A surface W atom (bonded to 10 W, and to O of the adsorbate; 0.1 Å above the adsorbate-free surface's top heavy atom) beside intact adsorbed SiMe3(OMe) on clean W(110) (adsorbate coverage of 0.88 per nm²) was studied in r2SCAN on r2SCAN+rVV10 geometries, where its net Bader charge of the tungsten atom in the ground state equals 0.20 e and its Bader atomic charge q(W) in the core-hole final state, hole charge counted equals -0.36 e.